r²SCAN+SOC run on yttrium copper silicide (YCu2Si2) in #139, (100) surface, 5.9 Å thin film finished: specific surface energy = 1.78 J m⁻²
r²SCAN+D3(BJ) run on GeSbSe in C2/m, sheet, 1 layer finished: calculated Eg = 0.49 eV
PET-OMat-S (machine-learned potential) run on Sr-Pd-Ni-Al compound SrPdNiAl5 in #44 finished: lowest zone-centre optic mode frequency (negative when imaginary) = 64.94 cm-1
DFT (LDA) run on Ti-Pd compound Ti5Pd in #65, W_Ti defect (site 3 of 3), x_W = 2.22% finished: density of electronic states g(E) within roughly 0.4 eV on either side of the Fermi level = 1.453 states/eV per atom
PBEsol+DMFT run on thallium manganese bromide (Tl2MnBr6) in #225 finished: largest paramagnetic-state d-shell local moment at long times = 3.329 Bohr magnetons, largest instantaneous d-shell magnetic moment = 3.540 Bohr magnetons
DFT-HSE06 run on As1 Ga1 In1 Sb1 in #99, Si_As defect, site fraction 1/8 finished: density of electronic states g(E) within roughly 0.4 eV on either side of the Fermi level = 0.311 states/eV per atom
DFT-HSE06 run on K2 S4 Sb1 Y1 in #10, neutral Y_K defect (site 1 of 2), 32 atoms/cell (remark: doubtful) finished: calculated largest energy gap near the Fermi level = 1.274 eV, net spin magnetization integrated over the cell = 0.500 Bohr magnetons, largest local magnetic moment (spin contribution) = 0.223 Bohr magnetons
MS-PBEl run on Mg-In-Ga compound Mg4In3Ga2 in #12 finished: density of electronic states g(E) within roughly 0.4 eV on either side of the Fermi level = 0.371 states/eV per atom